cubic Laves phase TiCo2, point defect Sb_Ti, 1 of 16 replaced
functional: DFT-PBEsol
near-Fermi-level density of states (DOS, window half-width ≈ 0.4 eV): 1.401 states/eV per atom
electron spin polarization in an energy window around E_F: -5.72 %

Ni9SiSb2 (P4/mmm, No. 123), point defect Sb_Si (q = 0), 48 atoms per supercell, pure elements as reference
functional: SevenNet-0 (machine-learned potential)
energy of formation: 1.18 eV

Be2Zn2TeS3 (Cm)
functional: DSH
theoretical E_gap: 2.46 eV

Cu2CoCrO4 (C2/m, No. 12)
functional: sX-LDA
theoretical widest band gap in the vicinity of the Fermi level: 3.434 eV
theoretical HOMO-LUMO energy gap ΔE_HL: 3.434 eV
maximum atom-resolved spin moment: 3.080 Bohr magnetons

PdAuSn (I4mm, No. 107), point defect Cd_Au, 1 of 9 replaced
functional: HISS
near-Fermi-level density of states (DOS, window half-width ≈ 0.4 eV): 0.277 states/eV per atom

SrPdAu4 (P-6m2, No. 187)
functional: HISS
remark: doubtful
near-Fermi-level density of states (DOS, window half-width ≈ 0.4 eV): 0.195 states/eV per atom

Pb2TiRuO6 (Pm)
functional: DFT (LDA)
remark: doubtful: it includes the strain energy of another functional's geometry
ΔE_f: -1.86 eV atom⁻¹

InGeTe3 (P-31m), sheet, 4 layers
functional: HSE12
electron affinity χ: 4.39 eV

ScCu5Ga7 (C2), neutral C interstitial, 26-atom cell
functional: vdW-DF2
near-Fermi-level density of states (DOS, window half-width ≈ 0.4 eV): 0.284 states/eV per atom

HfAu2Zn (Fm-3m, No. 225), (110)-oriented surface, 4.6 Å thick
functional: DFT (r2SCAN)
surface energy per unit area: 1.22 J m-2

ordered Sr0.5Ca2.5Zn2 (P4/mmm, No. 123)
functional: BEEF-vdW
near-Fermi-level density of states (DOS, window half-width ≈ 0.2 eV): 0.839 states/eV per atom

MnFeB2 (Amm2, No. 38)
functional: DFT (r2SCAN)
near-Fermi-level density of states (DOS, window half-width ≈ 0.2 eV): 0.354 states/eV per atom
mean carrier speed at the Fermi energy: 4.354 10⁵ m/s
electron spin polarization in an energy window around E_F: -17.86 %
maximum atom-resolved spin moment: 2.563 Bohr magnetons